PBEsol gives a (0001) thin film of Ce₂O₃ (about 12 Å thick, with S for the outermost O) (remark: doubtful) a density of states within about 0.2 eV of the Fermi level of 1.967 states/eV per atom.
PBEsol predicts that the (001) Ti₂Cu surface in No. 139 (5.3 Å film) has a density of states within about 0.2 eV of the Fermi level of 2.597 states/eV per atom.
LDA gives the (100) MnFeNi₂ surface in No. 119 (7.1 Å film) a density of states within about 0.2 eV of the Fermi level of 1.124 states/eV per atom, a spin polarisation near the Fermi level of -48.44 % and a largest spin moment on one atom of 3.929 μB.
LDA predicts that a nanosheet of NbS₂ in No. 194 (1 layer) has a density of states within about 0.2 eV of the Fermi level of 0.859 states/eV per atom.
PBEsol predicts that the (010) surface of PdAuSn8 in C222 (17.4 Å film) (remark: doubtful) has a density of states within about 0.2 eV of the Fermi level of 0.451 states/eV per atom.
PBEsol gives CoAl₄ in No. 87 a density of states within about 0.2 eV of the Fermi level of 0.468 states/eV per atom.
PBEsol gives the (112̄0) HfTaC₂ surface in No. 166 (4.8 Å film) a density of states within about 0.2 eV of the Fermi level of 0.466 states/eV per atom.
r²SCAN predicts that the (101) NiIn₂ surface in No. 140 (6.3 Å film) (remark: doubtful) has a density of states within about 0.2 eV of the Fermi level of 0.588 states/eV per atom.